one Al atom on free-standing pristine graphene, at 4% biaxial tension
functional: r2SCAN+rVV10
remark: this method missed its lab check
−ΔE_ads at the most stable site, relative to the free atom: 1.39 eV
penetration transition-state energy vs. free atom: 5.76 eV
energy change on moving one Al atom from the bulk to its most stable site: 2.34 eV
energy relative to bulk Al at the transition state for passing through: 9.49 eV

calcium- and zirconium-codoped wurtzite GaN, with 25% and 25% of cation sites occupied, respectively, stress-free, one quasi-random Ga24Ca12Zr12N48 cell, uniform polarization reversal through the layered hexagonal structure
functional: r2SCAN+rVV10
average displacement of the anions with respect to the cations: 1.051 angstrom
effective anion charge averaged over the switching path: -3.11 e

excess oxygen atom in a-Ru37Ta37N26, in one cell, at the most stable site, with nearby atoms Ta 2.05, Ta 2.15, Ta 2.17 Å away
functional: r2SCAN
remark: a learned potential made the glass
lowest of the three local vibrational mode (LVM) frequencies of O in the frozen host: 268 cm⁻¹
frozen-host O vibrational frequency ν2 (second of three in ascending order): 448 cm⁻¹
oxygen vibrational wavenumber in the fixed host (highest of three modes): 511 cm⁻¹

α-cristobalite SiO2 (101) with silanol number αOH = 4.9 nm⁻² (single silanols), N atom (in C9H17HfN2O3; bonded to 2 C and Hf; accepting an H bond from O; one of 2 alike) of the adsorbed product of the step O-Hf(C5H5)(NMe2)2* + O3 → O-Hf(C5H5)(NMe2)(NMeCH2-OOOH)* (earlier: HfCp(NMe2)3 binds at O-H and loses NMe2 as HNMe2), coverage 0.61 per nm²
functional: PBEsol ΔSCF on r2SCAN+rVV10 geometries
remark: not checked against measurements; the product may have lower forms
N 1s core-level shift relative to N bonded to 2 C and one Hf in gas-phase CpHf(NMe2)3: 0.64 eV

gas-phase dissociative ionization e⁻ + BeMe2 → BeMe + CH3⁺ + 2 e⁻
functional: CCSD(T)//ωB97X-D3(BJ)
remark: not checked against measurements
minimum energy thermochemically required for the reaction at 0 K: 13.81 eV

Ruddlesden-Popper Sr3Ti2O7 with 1 Pb for Sr in 2 formula units, stress-free, space group P1, the ideal Ruddlesden-Popper cell's axes a ≤ b, single domain at 0 K and fixed strain
functional: PBEsol
remark: the same calculation in r2SCAN+rVV10 missed its lab check; the cell is polar, so this may be a frozen ferroelectric's response
εr along a between E = −1 and +1 MV/cm: 163
field-induced polarization along a at 1 MV/cm (stiffer sense): 13.85 μC cm⁻²
Wst (1 MV/cm, E ∥ a, stiffer sense): 5.79 J/cm³
induced polarization along the a axis at 1 MV/cm for the softer field polarity: 14.75 μC cm⁻²
capacitive energy density at an a-axis electric field of 1 MV/cm with the softer polarity: 5.91 J/cm³

fcc copper, substitutional Ru dopant (RuCu)
functional: RPBE
remark: the same calculation in PBEsol missed its lab check
defect relaxation volume: 2.4 Å^3
strain derivative of the formation energy under tensile biaxial strain in the (111) plane: -25 meV/%
dE_f/dε (uniaxial stress ∥ [100], tensile ε > 0): -4 meV/%

gaseous ZnCpCl, name: chloro(cyclopentadienyl)zinc
functional: ωB97X-D3(BJ)
Zn–C distance (center to ligand): 2.230 angstrom
interatomic distance d(Zn-Cl): 2.117 angstrom
chlorine–zinc–cyclopentadienyl angle: 180 deg

adsorbate-free m-HfO2(001), etch step NF3(g) → F (on 2 Hf) + NF2 (on 1 Hf) (NF3 breaking its N-F bond), 1.06 nm² cell
functional: r2SCAN+rVV10
remark: the surface is metastable, as it has a lower form
r(F-N) at the TS, bond broken: 1.82 angstrom
lower bound on the imaginary-mode wavenumber of the transition state: 414 cm⁻¹

diamond cubic elemental silicon, H–Au complex (H(i)–Au(Si)), charge -1, C1 but nearly Cs symmetry
functional: PBEsol at r2SCAN's lattice
defect bond length d_H-Au from a single-k-point calculation in the 64-site supercell: 1.647 angstrom

gaseous InFI2, name: fluorodiiodoindium
functional: ωB97X-D3(BJ)
interatomic distance d(In-F): 1.938 angstrom
In–I distance (center to ligand): 2.580 angstrom
F–In–I angle: 116 deg
θ(I–In–I): 128 deg

Mo_Nb defect at the (11-20) 180° domain wall in R3c LiNbO3, the Y wall, charge +1, defect at (0.5, 0.5, 0.5) of the non-polar parent's rhombohedral cell, one defect per 82 Å² of wall
functional: r2SCAN+rVV10
remark: not checked against measurements
clean-wall barrier for an equal wall area: 0.212 eV